First-principles data

Crystal; System; Theory; Remark; Bader effective charge of H [e]; Approximate partial atomic volume of hydrogen [Å^3]; Maximum host-atom displacement d_max (found for tungsten) [angstrom]
one hydrogen atom introduced into the amorphous W2C structure; single cell, lowest-energy site, W neighbors at 1.86, 1.86 and 1.89 Å; DFT-r2SCAN; a learned potential made the glass; -0.45; 2.4; 0.09